Simulation summary

HSE06 with spin-orbit coupling where it matters, at 300 K gives silver zinc gallium selenide (AgZn₂GaSe₄) (space group I4̄2m) a m*_DOS,h (HSE06) of 0.77 mₑ.

HSE06+D3 gives chalcopyrite copper indium sulfide (space group I4̄2d) a calculated E_g of 1.39 eV. In the lab, it shows a band gap of 1.43 eV (chalcopyrite).

band alignment (HSE06, as a correction to r2SCAN) gives the (101) surface of zinc molybdenum oxide (Zn₃Mo₂O₉) (space group P2₁/m) (remark: about 1.2 eV less on a face of like energy) a barrier height for electron injection from GaN (HSE06) of -0.07 eV and a limiting band-offset barrier for carriers from GaN at the most stable face (HSE06) of -0.07 eV.

HSE06+D3 predicts that Pb24O23Se (space group Amm2) has a volume of 19.8 Å³/atom.